DFT results

Compound, Space group, Theory, Remark, ΔE_mix vs. Pm-3m Ca3GeO and Pm-3m Sr3GeO [meV per atom]
Sr5CaGe2O2, I4/mmm, r2SCANh, doubtful: the cell and its end members may not have kept one structure, 12.72
CaSr2GeO, P4/mmm, r2SCAN+rVV10, doubtful: the cell and its end members may not have kept one structure, 22.88